With DFT-PBEsol, we obtain for HgPb$_4$SeTe$_4$ (I4mm) a cell volume per atom of 31.2 Å^3/atom. With hybrid DFT (HSE06), we obtain for Co$_2$BeSi (P4/mmm) a heat of formation of -0.31 eV/atom.